SrTeO4 (space group C2/c), (001) surface, 8.2 Å film | r²SCAN (remark: doubtful: it includes the strain energy of another functional's geometry) | surface energy 0.95 J/m2
Y3Pt2Ni (space group P4/mmm, tetragonal) | r2SCAN+rVV10 | energy of formation -0.95 eV/atom
Sc2Cu2Sn (space group P4/mbm, tetragonal), (101) surface, 4.7 Å film | HSE | work function 3.18 eV
AgGa2AsTe2 (space group I-4m2, tetragonal) | r²SCAN | density 5.734 g/cm³ | mean distance to the nearest neighbour 2.588 Å | mean distance from Ag to its 4 nearest neighbours 2.762 Å
VMoIr6 (space group P-6m2) | r2SCAN+SOC | energy of formation -0.45 eV/atom
SrSbS2I (space group P21/m), (010) surface, 15.7 Å film | LDA (remark: doubtful: it includes the strain energy of another functional's geometry) | surface energy 0.28 J/m2
zirconia (ZrO2) (space group Pca21, orthorhombic), H on the O site (H(O)) (4-fold site), 6.25% H | TASK | net spin moment of the cell 0.995 μB | largest spin moment on one atom 0.203 μB
Pb7SeTe6 (space group I4/mmm) | HSE | calculated widest gap near the Fermi level 1.003 eV | calculated gap between filled and empty levels 1.003 eV
YCu4Al2 (space group I4/mmm, tetragonal), (101) surface, 7.9 Å film | HISS (remark: doubtful: it includes the strain energy of another functional's geometry) | surface energy 1.55 J/m2
Ga8As7Sb (space group Pm, monoclinic), neutral As on the Ga site (As(Ga)) (site 4 of 8), 32-atom cell, from the pure elements | GGA-PBEsol | defect formation energy 1.85 eV
Cd6S5Te (space group Cm, monoclinic), neutral vacancy on the Cd sublattice (V(Cd)) (site 1 of 6), 36-atom cell | r2SCAN+D3(BJ)-ATM | calculated widest gap near the Fermi level 1.364 eV | calculated gap between filled and empty levels 0.000 eV
selenium dioxide (SeO2) (space group P212121, orthorhombic), Cl on the O site (Cl(O)) (1-fold site), 1 in 16 | HSE06+D3 | calculated widest gap near the Fermi level 2.375 eV | calculated gap between filled and empty levels 2.375 eV | net spin moment of the cell 1 μB | largest spin moment on one atom 0.404 μB